Crystal  Symmetry  Case  Functional  Result
Cr₃HfTi₂N₆  P3m1, no. 156  neutral N-site vacancy (site 2 of 6), 48-atom host supercell, chemical potentials taken from the elemental phases  PBEsol  defect formation energy 2.3 eV
Ni₄S  P4̄2₁c, no. 114  (001) face, d_slab = 7.5 Å  r²SCAN  density of states within about 0.2 eV of the Fermi level 1.256 states/eV per atom